Q: What does GFN1-xTB (tight binding) give for GeN8Si4Zr (Pm) (remark: doubtful)?
A: The average electron effective mass is 3.62 m₀.

Q: What does r2SCAN+D3(BJ) give for ordered Sc0.4In0.2Al0.4N (Cm)?
A: The average electron effective mass is 0.57 m₀.

Q: What does DFT (PBEsol) give for Al6As3PSb2 (Pm)?
A: The average electron effective mass is 0.18 m₀.

Task: estimate the DFT (PBE) result for cristobalite-type GeO2 (P4_12_12).
Answer: average electron effective mass 0.47 m₀

Task: estimate the LDA (VWN) result for CdF4Sr (P4/mmm).
Answer: average electron effective mass 0.48 m₀

Task: estimate the DFT (PBE) result for InN5Sc2Y2 (C2/m).
Answer: average electron effective mass 0.36 m₀

Task: estimate the r2SCAN meta-GGA result for ordered PbHf0.5Ti0.5O3 (I4/m) (remark: doubtful).
Answer: average electron effective mass 0.92 m₀

Task: estimate the DFT (PBEsol) result for ZnCdSn2O6 (R3).
Answer: average electron effective mass 0.17 m₀

Task: estimate the DFT (PBE) result for ordered Cd0.2Zn0.8S (I-4m2).
Answer: average electron effective mass 0.16 m₀

Q: What does AM05 give for ordered Pb2Hf0.5Zr0.5SnO6 (Amm2)?
A: The average electron effective mass is 0.45 m₀.

Task: estimate the DFT (PBE) result for Hf2O8SnTi (Immm).
Answer: average electron effective mass 0.76 m₀

Task: estimate the DFT (PBE) result for a sheet of rhombohedral Bi2Se3 (R-3m) (3 layers).
Answer: average electron effective mass 0.10 m₀